Calculated properties

| Compound | System | Functional | Remark | Result |
|---|---|---|---|---|
| amorphous In-Ga-Zn oxide (In:Ga:Zn = 4:2:3) | In atom (neighbours O at 2.07, 2.09, 2.14, 2.24 and 2.28 Å; nearest metal In at 3.23 Å; 2.23 Å from the defect) at an O vacancy with one H 3.5 Å away (charge 0; as H on metal; the missing O was bonded to 1 In, 1 Ga and 2 Zn; the metals nearest to the vacant site are In at 1.7 Å, In at 2.2 Å, In at 2.3 Å, Zn at 2.9 Å and Ga at 3.4 Å) | LAK on r2SCAN geometries | not checked against measurements; a learned potential made the glass; the isotropic part lacks core polarization; this form is never the stable one in HSE06 | isotropic ¹¹⁵In HFCC -1.9 MHz; ¹¹⁵In hyperfine coupling tensor principal component (smallest in magnitude) -11.7 MHz; A_mid(¹¹⁵In) (hyperfine principal value of intermediate magnitude) -13.6 MHz; ¹¹⁵In A-tensor principal value (largest by absolute value) 19.6 MHz |
| InGaZnO4 in a low-density amorphous state at 5.24 g/cm³ | In atom (neighbours O at 2.12, 2.12, 2.15, 2.16 and 2.23 Å; nearest metal Zn at 3.19 Å; 3.91 Å from the defect) at an O vacancy with one H 3.8 Å away (charge 0; as H on metal; the missing O was bonded to 1 In and 2 Zn; the metals nearest to the vacant site are Zn at 1.8 Å, In at 1.9 Å, Zn at 2.1 Å, Zn at 2.5 Å and Zn at 3.2 Å) | r2SCAN meta-GGA | not checked against measurements; a learned potential made the glass; this method's Ga and In couplings were 30 to 70% too small in two measured radicals; the isotropic part lacks core polarization; this form is never the stable one in HSE06 | isotropic ¹¹⁵In HFCC 74.3 MHz; ¹¹⁵In hyperfine coupling tensor principal component (smallest in magnitude) 72.3 MHz; A_mid(¹¹⁵In) (hyperfine principal value of intermediate magnitude) 72.5 MHz; ¹¹⁵In A-tensor principal value (largest by absolute value) 77.9 MHz |
| In-Zn-O in the amorphous phase (In:Zn at. ratio 5:1) | metal with the most spin at an O vacancy holding one H (charge 0; with one electron trapped on metals) | HSE06 on r2SCAN geometries | not checked against measurements; a learned potential made the glass; this method's Ga and In couplings were 30 to 70% too small in two measured radicals; the isotropic part lacks core polarization; such forms are almost never the stable ones; most sites may ionize in a larger cell; some sites ionize in HSE06; some sites have a separate and much higher structure than the next lower charge's | isotropic hyperfine coupling constant of ¹¹⁵In, mean over 7 sites where the atom is In 3013 MHz; lowest ¹¹⁵In Fermi contact hyperfine coupling over 7 sites where the metal in question is In 1282 MHz; A_iso(¹¹⁵In) (max. of 7 sites where that metal is In) 4424 MHz; ¹¹⁵In isotropic hyperfine constant a_iso, 1σ over 7 sites where that metal is In 1172 MHz |
| a-In–Ga–Zn–O with cation ratio In:Ga:Zn = 2:1:2 | In atom (neighbours O at 2.06, 2.13, 2.16, 2.17 and 2.25 Å; nearest metal Zn at 3.05 Å; 5.23 Å from the defect) at an O vacancy holding one H (charge 0; as H on metal; the missing O was bonded to 2 Ga and 1 Zn; nearest metals Ga at 1.7 Å, Zn at 1.9 Å, Ga at 2.3 Å, Zn at 3.0 Å and In at 3.4 Å) | HSE06 on r2SCAN geometries | not checked against measurements; a learned potential made the glass; it may ionize in a larger cell; this method's Ga and In couplings were 30 to 70% too small in two measured radicals; the isotropic part lacks core polarization; this form is never the stable one in HSE06 | isotropic ¹¹⁵In HFCC 171 MHz; ¹¹⁵In hyperfine coupling tensor principal component (smallest in magnitude) 170 MHz; A_mid(¹¹⁵In) (hyperfine principal value of intermediate magnitude) 170 MHz; ¹¹⁵In A-tensor principal value (largest by absolute value) 172 MHz |
| amorphous In-Ga-Zn oxide (In:Ga:Zn = 5:1:3) | In atom (neighbours O at 2.07, 2.10, 2.12, 2.15 and 2.29 Å; nearest metal In at 3.21 Å; 3.31 Å from the defect) at an O vacancy with one H 2.4 Å away (charge 0; as H on metal; the missing O was bonded to 2 In, 1 Ga and 1 Zn; the metals nearest to the vacant site are In at 2.0 Å, In at 2.0 Å, In at 2.6 Å, In at 3.3 Å and Ga at 3.5 Å) | r2SCAN meta-GGA | not checked against measurements; a learned potential made the glass; the structure isn't a minimum in HSE06; it may ionize in a larger cell; this method's Ga and In couplings were 30 to 70% too small in two measured radicals; the isotropic part lacks core polarization; this form is never the stable one in HSE06 | isotropic ¹¹⁵In HFCC 176 MHz; ¹¹⁵In hyperfine coupling tensor principal component (smallest in magnitude) 174 MHz; A_mid(¹¹⁵In) (hyperfine principal value of intermediate magnitude) 175 MHz; ¹¹⁵In A-tensor principal value (largest by absolute value) 179 MHz |
| In-Ga-O in the amorphous phase (In:Ga at. ratio 1:1) | In atom (neighbours O at 2.05, 2.05, 2.05 and 2.07 Å; nearest metal Ga at 3.16 Å; 4.93 Å from the defect) at an O vacancy with one H 3.1 Å away (charge 0; as H on metal; the missing O was bonded to 1 In and 2 Ga; the metals nearest to the vacant site are Ga at 1.9 Å, Ga at 2.2 Å, In at 2.2 Å, Ga at 2.6 Å and Ga at 3.5 Å) | HSE06 on r2SCAN geometries | not checked against measurements; a learned potential made the glass; it may ionize in a larger cell; this method's Ga and In couplings were 30 to 70% too small in two measured radicals; the isotropic part lacks core polarization; this form is never the stable one in HSE06 | isotropic ¹¹⁵In HFCC 68.7 MHz; ¹¹⁵In hyperfine coupling tensor principal component (smallest in magnitude) 68.1 MHz; A_mid(¹¹⁵In) (hyperfine principal value of intermediate magnitude) 68.2 MHz; ¹¹⁵In A-tensor principal value (largest by absolute value) 69.7 MHz |
| In-Ga-O in the amorphous phase (In:Ga at. ratio 1:2) | In atom (neighbours O at 2.09, 2.10, 2.18, 2.26 and 2.27 Å; nearest metal Ga at 3.04 Å; 3.14 Å from the defect) at an O vacancy (charge +1; the missing O was bonded to 3 Ga; nearest metals Ga at 1.6 Å, Ga at 1.8 Å, Ga at 2.1 Å, In at 3.1 Å and Ga at 3.6 Å) | LAK on r2SCAN geometries | not checked against measurements; a learned potential made the glass; it may ionize in a larger cell; the isotropic part lacks core polarization; this form is never the stable one in HSE06 | isotropic ¹¹⁵In HFCC 87.0 MHz; ¹¹⁵In hyperfine coupling tensor principal component (smallest in magnitude) 85.0 MHz; A_mid(¹¹⁵In) (hyperfine principal value of intermediate magnitude) 85.0 MHz; ¹¹⁵In A-tensor principal value (largest by absolute value) 90.0 MHz |
| In-Ga-O in the amorphous phase (In:Ga at. ratio 2:1) | metal with the most spin at an O vacancy holding one H (charge 0; with one electron trapped on metals) | HSE06 on r2SCAN geometries | not checked against measurements; a learned potential made the glass; this method's Ga and In couplings were 30 to 70% too small in two measured radicals; the isotropic part lacks core polarization; such forms are almost never the stable ones; most sites may ionize in a larger cell; some sites aren't minima in HSE06; some sites have a separate and much higher structure than the next lower charge's | isotropic hyperfine coupling constant of ¹¹⁵In, mean over 5 sites where the atom is In 4382 MHz; lowest ¹¹⁵In Fermi contact hyperfine coupling over 5 sites where the metal in question is In 3270 MHz; A_iso(¹¹⁵In) (max. of 5 sites where that metal is In) 5544 MHz; ¹¹⁵In isotropic hyperfine constant a_iso, 1σ over 5 sites where that metal is In 1032 MHz |